Calculated properties

Calculations on NH3 adsorbed on Ru(0001) precovered with 1.3 dmbd per nm² (1.59 nm² cell, dmbd: 2,3-dimethylbutadiene) with rev-vdW-DF2 (remark: this method missed its lab check on clean surfaces) yield a surface binding energy of the adsorbate, E_b (negative if bound) of -1.00 eV.
Calculations on the reaction Mo(CO)6 → Mo(CO)5* + CO on a-HfO2 with a surface OH coverage of 6.7 per nm² (1.19 nm² periodic slab, gas held at 10 Pa) with transition-state theory on HSE06-D3(BJ)//r2SCAN+rVV10 (remark: r2SCAN+rVV10 missed its lab check on sticking probabilities; one patch of a glass that a learned potential made) yield a log10 of the net turnover frequency in s⁻¹ at 150 °C, neglecting competing reactions of -3.9, a log10 of the net turnover frequency in s⁻¹ at 250 °C, neglecting competing reactions of -3.2, a log10 of the net turnover frequency in s⁻¹ at 350 °C, neglecting competing reactions of -2.7 and a log10 of the net turnover frequency in s⁻¹ at 450 °C, neglecting competing reactions of -2.3.
Calculations on the etch step (*Si)3Si• + Br2(g) → (*Si)3SiBr + Br(g) (the dangling bond taking Br from Br2) on Si(111) with one F bonded to every outermost Si atom (A = 1.15 nm² per surface cell) with RPBE//r2SCAN+rVV10 (remark: not checked against measurements; without the halogen atom's spin-orbit coupling) yield an adsorption energy before reaction (negative if bound) of 0.12 eV, a reaction energy from the separated reactants to the separated products of -1.01 eV and an energy of the adsorbed products relative to the separated reactants, before desorption of -1.04 eV.
With GGA-PBEsol, we obtain for the band of the bend of OH bonded to three Y (the lower in wavenumber of 2 such; 6 modes per cell) on hydroxylated bixbyite-type Y2O3(111) (3.1 bridging OH nm⁻²) (A_cell = 1.9 nm²) (remark: not checked against measurements) an IR band intensity per simulation cell (electric field along the surface normal) of 15 km/mol.
Calculations on Co on Ru's site in RuAl (Pm-3m) with r2SCAN meta-GGA (remark: not checked against measurements; it's magnetic in only some functionals) yield a formation energy relative to the most stable Co site in the extreme Ru-rich limit, where a native defect has zero formation energy of 0.55 eV, a formation energy relative to the most stable Co site in the extreme Al-rich limit, where a native defect has zero formation energy of 0.00 eV and a relative formation energy of Co (most stable site = 0) at chemical potentials midway between the two limits of 0.00 eV.
With ωB97M-V//ωB97X-D3(BJ), we obtain for the CrOF2 + O⁻ channel of DEA to gaseous CrO2F2 (remark: not checked against measurements; unsure, as CCSD(T) disagrees; the double hybrid and the other functionals disagree) a thermodynamic threshold (T = 0 K) of 1.96 eV.
Calculations on a rearranged form of amorphous InGaZnO4 with OH, after replacing 1.7 OH per nm² by F (1.16 nm² cell) with RPBE//r2SCAN+rVV10 (remark: one patch of a glass that a learned potential made) yield a change in the vacuum level from the unmodified surface, with potentials aligned deep in the slab of 0.51 eV.
With rev-vdW-DF2//r2SCAN+rVV10, we obtain for HF on β-Si3N4(0001) with 6.0 Si-H and 6.0 NH per nm² (non-dissociative adsorption, θ = 0.67 nm⁻²) (remark: not checked against measurements) an adsorption energy, negative when adsorption is favourable of -0.43 eV.
Calculations on the gas-phase dissociative ionization e⁻ + TaCl3(NEtMe) → TaCl2(NEtMe) + Cl⁺ + 2 e⁻ with B2GP-PLYP-D3(BJ)//ωB97X-D3(BJ) (remark: not checked against measurements; a ground state's spin is unsure) yield a thermodynamic threshold (T = 0 K) of 17.59 eV.
With LC-ωPBE-D3(BJ)/SMD//B3LYP-D4, we obtain for Sn–O bond cleavage by F⁻ in the tin silicate cluster model Sn(OH)3-OSi(OH)3 in aqueous solution (3 additional explicit water molecules, 1 M etchant, pathway in which the metal first binds the incoming group) (remark: this method missed its lab check; the change with temperature is unreliable; the metal has fewer neighbors than in many solids, so may react far more easily than its film; the metal may hold too few waters; ωB97M-V's barriers on metals are below measured ones; forms with a further bridge, which can be much lower, were left out) a log10(k_Eyring/s⁻¹) per bond at 80 °C with 1 mol/L etchant of 7.7.
Calculations on MoO2Cl2 adsorbed on a full inhibitor layer of hexanethiol (bound by HexSH → C6H13S* + ½ H2; 5.6 per nm²), less one molecule per cell, on bare TiN(100) (1.78 nm² cell, gas at 10 Pa) with transition-state theory on optB88-vdW//r2SCAN+rVV10 (remark: not checked against measurements; with estimated vibrations) yield a log₁₀ of the equilibrium fractional surface coverage of the undissociated molecule at 400 °C, reactions excluded of 0.0.
Calculations on an O atom (neighbours Ga at 1.81 Å (which has 4 O), Zn at 1.92 Å (4 O), In at 2.23 Å (5 O); 3.45 Å from the defect) at an O vacancy (charge 0; the missing O was bonded to 2 In and 2 Zn; nearest metals In at 1.7 Å, In at 2.2 Å, Zn at 2.2 Å, Zn at 2.6 Å and In at 3.4 Å) in amorphous phase of In-Ga-Zn-O with 4:2:3 cation stoichiometry (spectrum broadened by 1 eV, photon energies calibrated using the experimental ZnO peak) with r2SCAN with a full core hole (remark: not checked against measurements; a learned potential made the glass) yield an oxygen K-edge photoabsorption cross section at peak 1 of 2 of 1.23 Mb and an O K-edge XAS peak cross-section (peak 2 of 2) of 0.42 Mb.
With transition-state theory on HSE06-D3(BJ)//r2SCAN+rVV10, we obtain for the reaction Ru(tmm)(CO)3 → Ru(tmm)(CO)2* + CO (Ru(tmm)(CO)3 = tricarbonyl(trimethylenemethane)ruthenium) at a full inhibitor layer of ethanol (bound by EtOH + OH* → C2H5O* + H2O; 4.1 per nm²) on a-TiO2 with a surface OH coverage of 4.1 per nm² (1.46 nm² periodic slab, gas held at 10 Pa) (remark: not checked against measurements; one patch of a glass that a learned potential made; with estimated vibrations) a log10 of the net turnover frequency in s⁻¹ at 150 °C, neglecting competing reactions of -17.1, a log10 of the net turnover frequency in s⁻¹ at 250 °C, neglecting competing reactions of -14.0 and a log10 of the net turnover frequency in s⁻¹ at 350 °C, neglecting competing reactions of -11.9.
Calculations on a N vacancy at the 180° domain wall on (10-10) in wurtzite GaN (IDB* boundary (zigzag), defect carrying charge +1, sheet density of one defect per 99 Å², wall translated with a flat profile) with HSE06 on r2SCAN+rVV10 geometries (remark: not checked against measurements) yield a domain-wall motion barrier without the defect, for the same wall area of 3.425 eV.
Calculations on one He atom in BPSG with an atomic ratio B:P:Si = 3:2:14 (modeled as Si28B6P4O75) (lowest-energy solute site in one amorphous cell, centred 2.97 Å from the nearest atom of the solute-free host, minimum solute–host separation r(He–O) = 2.97 Å) with rev-vdW-DF2 on r2SCAN+rVV10 geometries (remark: not checked against measurements; the glass is a bond-switching model) yield an insertion energy (from the gas phase, negative when bound) of -0.06 eV.
With ωB97M-V//ωB97X-D3(BJ), we obtain for the splitting of the free ScBr⁺ molecular ion into a singly charged scandium cation and a neutral bromine atom (remark: not checked against measurements; includes a large, rough spin-orbit shift) a dissociation energy at 0 K of 3.79 eV.